First-principles data

According to DFT-r2SCAN, TaV2Sb (space group P42/mmc) has a permittivity at 633 nm (ε1) of 4.2 and a permittivity at 633 nm (ε2) of 32.
According to DFT-r2SCAN, Ba3PtAu2 (space group Cmmm) has a permittivity at 633 nm (ε1) of 5.4 and a permittivity at 633 nm (ε2) of 6.0.
At the DFT-r2SCAN level, Sr2Pt4ZnIn3 (space group P-4m2) shows a permittivity at 633 nm (ε1) of -11 and a permittivity at 633 nm (ε2) of 14.
According to DFT-r2SCAN, LaYB12 (space group P4/mmm) has a permittivity at 633 nm (ε1) of 1.9 and a permittivity at 633 nm (ε2) of 1.2.
At the DFT-r2SCAN level, PtAu2Zn7 (space group P3m1) shows a permittivity at 633 nm (ε1) of -21 and a permittivity at 633 nm (ε2) of 8.0.
According to DFT-r2SCAN, SrSc(BO3)2 (space group R-3) has a permittivity at 633 nm (ε1) of 1.6 and a permittivity at 633 nm (ε2) of 0.92.
At the DFT-r2SCAN level, HfZrC2 (space group P4/mmm) shows a permittivity at 633 nm (ε1) of 3.4 and a permittivity at 633 nm (ε2) of 15.
According to DFT-r2SCAN, Ti3Ni12Sb (space group P4/mmm) has a permittivity at 633 nm (ε1) of -4.1 and a permittivity at 633 nm (ε2) of 41.
At the DFT-r2SCAN level, ScTi5Ru6 (space group Immm) shows a permittivity at 633 nm (ε1) of 19 and a permittivity at 633 nm (ε2) of 38.
According to DFT-r2SCAN, TaCrIr2 (space group P4/mmm) has a permittivity at 633 nm (ε1) of 19 and a permittivity at 633 nm (ε2) of 29.
According to DFT-r2SCAN, Pd6BiSe (space group R-3m) has a permittivity at 633 nm (ε1) of 0.32 and a permittivity at 633 nm (ε2) of 20.
At the DFT-r2SCAN level, D023-ZrGa3 shows a permittivity at 633 nm (ε1) of 12 and a permittivity at 633 nm (ε2) of 37.